Computed values

* MgTe (space group R-3m): LDA lowest ω_opt(Γ) (< 0 if imaginary) 64.26 1/cm
* ZnCd2O3 (space group Cc): MACE-MPA-0 (machine-learned potential) cell volume per atom 15.3 Å³/atom
* Sr2Sc2O5 (space group C2/m): HSE06+BSE ground-state direct-exciton binding energy 0.627 eV, excitation energy of the lowest-lying bright excitonic state 4.485 eV, 589 nm refractive index with excitonic contributions included 2.031
* MgZn3O4 (space group P-43m): r2SCAN lowest ω_opt(Γ) (< 0 if imaginary) 134.8 1/cm, κl,avg (300 K) 34.73 W/m-K, direction-averaged lattice contribution to the thermal conductivity at 300 K with every element isotopically pure 37.70 W/m-K
* NaCuHgSnSe4 (space group I-4), +2.4% (110) biaxial strain: HSE06 theoretical minimum vertical band gap 0.810 eV, E_strained − E_unstrained 6.508 meV atom⁻¹, average in-plane stress (tensile positive) 1.534 GPa
* Ba3CdSn2O8 (space group Pm): PBEsol static dielectric constant ε0 15.5
* LaLuNb2O8 (space group Cm), +1% biaxial strain in the (001) plane: r2SCAN first-shell O bond distance (max.) 2.395 angstrom, lattice strain perpendicular to the (001) planes -0.756 %
* VAu3 (space group I4/mmm): BLYP (remark: not the ground state) total magnetic moment per atom 0.66 Bohr magnetons per atom
* Te2SeSO8 (space group Cm): HSE06 cell volume per atom 15.8 Å³/atom
* SnGe7C4 (space group P3m1), ε_[11-20] = +1%, uniaxial: HSE06 cell volume per atom 15.9 Å³/atom
* CsNa2Sb (space group Fm-3m): PBEsol (remark: without LO-TO splitting) highest Γ-point phonon frequency 129 1/cm
* NbCd3 (space group Pm-3m): WC theoretical band gap Eg 0.00 eV
* β-Ga2Se3 (space group Cc), +1.5% biaxial strain in the (010) plane: LDA E_strained − E_unstrained 2.822 meV atom⁻¹, average in-plane stress (tensile positive) 1.341 GPa
* TaMo2 (space group Cmcm): EAM (force field) cell volume per atom 16.3 Å³/atom
* Sc2S (space group P4/nmm): LDA electronic density of states near the Fermi level (within about 0.2 eV) 0.871 states/eV per atom
* HgSnBiAs (space group I2_12_12_1): PET-OMAD-S (machine-learned potential) cell volume per atom 32.3 Å³/atom
* K3RbSn2As4 (space group Cm): HSE06 cell volume per atom 35.0 Å³/atom
* Na2CaHfTe4 (space group P2/m), -2.4% biaxial strain in the (001) plane, other dimensions held: PET-OMAD-S (machine-learned potential) (remark: without LO-TO splitting) highest Γ-point phonon frequency 217 1/cm
* InGa3Sb4 (space group P-4m2): OFR2 ΔHf -0.17 eV/atom
* Lu2TaNbO8 (space group P2): HSE06 theoretical band gap Eg 5.17 eV
* Pb2GeSn (space group Pmm2): PET-OMAD-S (machine-learned potential) (remark: without LO-TO splitting) highest Γ-point phonon frequency 194 1/cm
* InGa4P3As2 (space group R3m), uniaxial [11-20] strain of +1.5%, laterally clamped: HSE06 (remark: without LO-TO splitting) highest Γ-point phonon frequency 380 1/cm
* HfZr2TiN4 (space group P-6m2): PET-MAD-S 1.6 (machine-learned potential) ΔHf -1.91 eV/atom
* Be4CdTe5 (space group I-4m2), ε_[001] = -1.6%, uniaxial: r2SCAN lowest ω_opt(Γ) (< 0 if imaginary) 40.80 1/cm